First-principles data

Calculations on RuSn4 (space group I4/mmm) with r²SCAN yield a unscreened plasma energy of free electrons of 4.81 eV, a least unscreened plasma energy over polarisations of 3.88 eV, a lowest plasmon of 14.84 eV, a sunlight absorbed by an opaque piece of 44 %, a daylight through a 10 nm film of 23 % and a width of hyperbolic range of 0.00 eV.